DFT results

r2SCAN meta-GGA predicts that the trigonal LaY3O6 (11-20) surface in P3m1 (7.4 Å thick) has an E_vac − E_CBM of 1.12 eV. DFT (PBE) gives the (001) surface of Sc2AlN3 in Immm (13.9 Å film) an E_vac − E_CBM of 2.71 eV. PBEsol+D3(BJ) predicts that a two-dimensional (2D) nanosheet of rhombohedral antimony trisulfide in R-3m (3-layer stack) has an E_vac − E_CBM of 5.24 eV. DFT (PBEsol) gives a two-dimensional (2D) nanosheet of orthorhombic ordered GeS0.5Se0.5 in Pmc21 (1 monolayer) an E_vac − E_CBM of 3.49 eV. HSE03 predicts that Co-site Li in a sheet of cobalt chloride (14.3% Li substitution) has an E_vac − E_CBM of 7.81 eV. PBE+D3(BJ) gives a two-dimensional (2D) nanosheet of trigonal HfZrSnSe6 in P312 (1 monolayer) an E_vac − E_CBM of 5.60 eV. r2SCAN meta-GGA predicts that the tetragonal ordered Sn0.5Si0.5O2 (100) surface in P-421m (11.3 Å thick) has an E_vac − E_CBM of 4.94 eV. RPBE gives the trigonal TaSi3C4 (11-20) surface in P3m1 (6.3 Å thick) an E_vac − E_CBM of 3.96 eV.